compound, symmetry, functional, mean atomic volume [Å3/atom]
Cu₃PS₂Se₂, #42, r2SCAN, 18.7
SnAl₂IBr₅, #1, rev-vdW-DF2, 34.0